Computed values

| Compound | System | Theory | Result |
|---|---|---|---|
| gas-phase ligand exchange TiCpCl3 + AlH3 → TiHCpCl2 + AlH2Cl | - | ωB97M-V//ωB97X-D3(BJ) | Eckart tunneling correction factor for the highest transition state at 100 °C 1; Eckart tunneling correction factor for the highest transition state at 200 °C 1; Eckart tunneling correction factor for the highest transition state at 300 °C 1; Eckart tunneling correction factor for the highest transition state at 400 °C 1 |
| gas-phase ligand exchange between NbCl5 and AlH3 to form NbHCl4 and AlH2Cl | - | ωB97M-V//ωB97X-D3(BJ) | Eckart tunneling correction factor for the highest transition state at 100 °C 1; Eckart tunneling correction factor for the highest transition state at 200 °C 1; Eckart tunneling correction factor for the highest transition state at 300 °C 1; Eckart tunneling correction factor for the highest transition state at 400 °C 1 |
| gas-phase oxidative addition Pt(CH3)2(cod) + HCl → PtH(CH3)2(cod)Cl | cod: 1,5-cyclooctadiene | ωB97M-V//ωB97X-D3(BJ) | Eckart tunneling correction factor for the highest transition state at 100 °C 1.3; Eckart tunneling correction factor for the highest transition state at 200 °C 1.2; Eckart tunneling correction factor for the highest transition state at 300 °C 1.1; Eckart tunneling correction factor for the highest transition state at 400 °C 1.1 |
| vapor-phase SiF2 insertion into a bond of SiH2Cl2 producing SiH2ClSiClF2 | - | ωB97M-V//ωB97X-D3(BJ) | Eckart tunneling correction factor for the highest transition state at 100 °C 1; Eckart tunneling correction factor for the highest transition state at 200 °C 1; Eckart tunneling correction factor for the highest transition state at 300 °C 1; Eckart tunneling correction factor for the highest transition state at 400 °C 1 |
| the gas-phase insertion SiH2(CH3)2 + SiH2 → CH3SiH(CH3)SiH3 | - | ωB97M-V//ωB97X-D3(BJ) | Eckart tunneling correction factor for the highest transition state at 100 °C 1; Eckart tunneling correction factor for the highest transition state at 200 °C 1; Eckart tunneling correction factor for the highest transition state at 300 °C 1; Eckart tunneling correction factor for the highest transition state at 400 °C 1 |
| the gas-phase reaction MoOF4 + HOSiH2OSiH2OH → MoO(OSiH2OSiH2OH)F3 + HF | path: proton relay through the neighboring OH; second reactant: a molecular model of a pair of neighbouring silanols; surface modeled: silica | ωB97M-V//ωB97X-D3(BJ) | Eckart tunneling correction factor for the highest transition state at 100 °C 1; Eckart tunneling correction factor for the highest transition state at 200 °C 1; Eckart tunneling correction factor for the highest transition state at 300 °C 1; Eckart tunneling correction factor for the highest transition state at 400 °C 1 |
| gas-phase abstraction Ir(acac)(cod) + OH → Ir(cyclo[CH2CH2CHCHCH2CHCHCH])(acac) + H2O | acac: acetylacetonate, cod: 1,5-cyclooctadiene | ωB97M-V//ωB97X-D3(BJ) | Eckart tunneling correction factor for the highest transition state at 100 °C 1; Eckart tunneling correction factor for the highest transition state at 200 °C 1; Eckart tunneling correction factor for the highest transition state at 300 °C 1; Eckart tunneling correction factor for the highest transition state at 400 °C 1 |
| gas-phase silylation Rh(EtCp)(chd) + SiH4 → Rh(SiH3)(chd) + EtCpH | EtCpH: 1-ethylcyclopentadiene, chd: 1,3-cyclohexadiene | ωB97M-V//ωB97X-D3(BJ) | Eckart tunneling correction factor for the highest transition state at 100 °C 1; Eckart tunneling correction factor for the highest transition state at 200 °C 1; Eckart tunneling correction factor for the highest transition state at 300 °C 1; Eckart tunneling correction factor for the highest transition state at 400 °C 1 |
| gas-phase protolysis Rh(acac)(cod) + HI → Rh(cod)I + Hacac | Hacac: acetylacetone (enol), acac: acetylacetonate, cod: 1,5-cyclooctadiene | ωB97M-V//ωB97X-D3(BJ) | Eckart tunneling correction factor for the highest transition state at 100 °C 1; Eckart tunneling correction factor for the highest transition state at 200 °C 1; Eckart tunneling correction factor for the highest transition state at 300 °C 1; Eckart tunneling correction factor for the highest transition state at 400 °C 1 |
| gas-phase silylation MoH2Cp2 + Si2H6 → MoH(SiH3)Cp2 + SiH4 | - | ωB97M-V//ωB97X-D3(BJ) | Eckart tunneling correction factor for the highest transition state at 100 °C 1.1; Eckart tunneling correction factor for the highest transition state at 200 °C 1.1; Eckart tunneling correction factor for the highest transition state at 300 °C 1; Eckart tunneling correction factor for the highest transition state at 400 °C 1 |
| reaction TiBr4(g) + SiH3N(CH3)2(g) → Ti(N(CH3)2)Br3(g) + SiH3Br(g) (ligand exchange) | - | ωB97M-V//ωB97X-D3(BJ) | Eckart tunneling correction factor for the highest transition state at 100 °C 1; Eckart tunneling correction factor for the highest transition state at 200 °C 1; Eckart tunneling correction factor for the highest transition state at 300 °C 1; Eckart tunneling correction factor for the highest transition state at 400 °C 1 |
| the gas-phase protolysis SiHCl3 + H2O2 → SiHCl2OOH + HCl | - | ωB97M-V//ωB97X-D3(BJ) | Eckart tunneling correction factor for the highest transition state at 100 °C 1.2; Eckart tunneling correction factor for the highest transition state at 200 °C 1.1; Eckart tunneling correction factor for the highest transition state at 300 °C 1.1; Eckart tunneling correction factor for the highest transition state at 400 °C 1.1 |
| gas-phase conversion of RhCl(PF3)2 to Rh(SiHCl2)(PF3)2 via silylation by SiH2Cl2 with release of HCl | - | ωB97M-V//ωB97X-D3(BJ) | Eckart tunneling correction factor for the highest transition state at 100 °C 1; Eckart tunneling correction factor for the highest transition state at 200 °C 1; Eckart tunneling correction factor for the highest transition state at 300 °C 1; Eckart tunneling correction factor for the highest transition state at 400 °C 1 |
| the gas-phase oxidative addition Mo(CH2CHCH2)Cp(CO) + H2O → MoH(CH2CHCH2)Cp(OH)(CO) | - | ωB97M-V//ωB97X-D3(BJ) | Eckart tunneling correction factor for the highest transition state at 100 °C 3.3; Eckart tunneling correction factor for the highest transition state at 200 °C 2; Eckart tunneling correction factor for the highest transition state at 300 °C 1.6; Eckart tunneling correction factor for the highest transition state at 400 °C 1.4 |
| gas-phase silylation Ni(CH2CHCH2)Cp + Si2H6 → Ni(SiH3)Cp + SiH3CH2CHCH2 | - | ωB97M-V//ωB97X-D3(BJ) | κ_Eckart (singlet path, highest TS, 100 °C) 1; κ_Eckart (singlet path, highest TS, 200 °C) 1; κ_Eckart (singlet path, highest TS, 300 °C) 1; κ_Eckart (singlet path, highest TS, 400 °C) 1 |
| the gas-phase abstraction Si2H6 + H → SiH3SiH2 + H2 | - | ωB97M-V//ωB97X-D3(BJ) | Eckart tunneling correction factor for the highest transition state at 100 °C 1.7; Eckart tunneling correction factor for the highest transition state at 200 °C 1.4; Eckart tunneling correction factor for the highest transition state at 300 °C 1.3; Eckart tunneling correction factor for the highest transition state at 400 °C 1.2 |